## YPuS3 (Pnma)
r2SCAN meta-GGA results
absolute local spin moment on Pu including SOC: 4.53 μB
spin contribution to the total magnetic moment with SOC: 4.85 μB per formula unit

## Sr2CoPtO6 (P21/c)
r²SCAN+U results
absolute local spin moment on Co including SOC: 2.92 μB
absolute local spin moment on Pt including SOC: 0.33 μB
absolute local spin moment on O including SOC: 0.18 μB
spin contribution to the total magnetic moment with SOC: 4.70 μB per formula unit

## Tl3CeSb2Se6 (C2/m)
r²SCAN+rVV10 results
absolute local spin moment on Ce including SOC: 0.99 μB
spin contribution to the total magnetic moment with SOC: 0.96 μB per formula unit

## Hf3FeNi12 (P4/mmm)
r2SCAN meta-GGA results
absolute local spin moment on Fe including SOC: 3.32 μB

## Fe5Pt4Au (P4/mmm)
r2SCAN meta-GGA results
absolute local spin moment on Fe including SOC: 3.25 μB
absolute local spin moment on Pt including SOC: 0.39 μB
spin contribution to the total magnetic moment with SOC: 17.26 μB per formula unit

## Ag2Pt3O8 (C2/m)
r2SCAN meta-GGA results
absolute local spin moment on Ag including SOC: 0.21 μB
spin contribution to the total magnetic moment with SOC: 1.81 μB per formula unit

## PbMnH2Cl8 (C2/m)
r²SCAN+U+rVV10 results
absolute local spin moment on Mn including SOC: 3.11 μB

## Hf2ZrMn9 (R-3m)
r2SCAN meta-GGA results
absolute local spin moment on Hf including SOC: 0.19 μB

## Eu3TaAs3O (Pnma)
r²SCAN+rVV10 results
absolute local spin moment on Eu including SOC: 6.57 μB
spin contribution to the total magnetic moment with SOC: 20.91 μB per formula unit

## Rb2TcI6 (Fm-3m)
r²SCAN+rVV10 results
absolute local spin moment on Tc including SOC: 2.34 μB

## Cs2LaUS4 (P2/m)
r²SCAN+rVV10 results
absolute local spin moment on U including SOC: 2.39 μB
spin contribution to the total magnetic moment with SOC: 2.81 μB per formula unit

## Co2TaTe2 (Pnma)
r²SCAN+rVV10 results
absolute local spin moment on Co including SOC: 1.15 μB

## Rb3U2PuO9 (P-3m1)
r2SCAN meta-GGA results
absolute local spin moment on U including SOC: 0.38 μB
absolute local spin moment on Pu including SOC: 3.38 μB

## Rb3Pt2O6 (R-3)
r2SCAN meta-GGA results
absolute local spin moment on Pt including SOC: 0.00 μB
spin contribution to the total magnetic moment with SOC: 0.00 μB per formula unit

## Rb4CaNp3O12 (Im-3m)
r²SCAN+U results
absolute local spin moment on Np including SOC: 0.92 μB

## CsGdZnTeSe2 (Cmcm)
r²SCAN+rVV10 results
absolute local spin moment on Gd including SOC: 6.96 μB